Simulation summary

monoclinic hafnium dioxide, Li interstitial adjacent to N at the O position, energetically preferred configuration in each charge state
functional: r2SCAN
remark: the pair may not be bound; the supercell may bias an open shell's anisotropy; not checked against measurements
minimum principal component of the elastic dipole tensor, charge state +3, Fermi level at the valence band maximum (positive for expansion): 2.7 eV
middle of the three eigenvalues of the elastic dipole P, charge state q = +3, Fermi level pinned at the VBM, P > 0 for expansion: 6.9 eV
highest principal component of the elastic dipole tensor, P_max (charge state +3, Fermi level at the valence band maximum, positive for expansion of the host): 12.9 eV

4H-carborundum, O at the C position adjacent to As at the Si position, energetically preferred configuration in each charge state
functional: DD-r2SCAN
remark: the pair may not be bound; not checked against measurements
minimum principal component of the elastic dipole tensor, charge state +3, Fermi level at the valence band maximum (positive for expansion): -2.4 eV
middle of the three eigenvalues of the elastic dipole P, charge state q = +3, Fermi level pinned at the VBM, P > 0 for expansion: 4.9 eV
highest principal component of the elastic dipole tensor, P_max (charge state +3, Fermi level at the valence band maximum, positive for expansion of the host): 4.9 eV